Simulation summary

When Cu(111) covered with a layer of atomic F (F coverage of 5.9 atoms/nm²) is calculated with RPBE on rescaled rev-vdW-DF2 geometries (remark: the same calculation in rev-vdW-DF2 missed its lab check on pure metals), the mean adsorption energy per F atom (F taken from gaseous HF minus ½ H2, negative if exothermic) is -0.01 eV.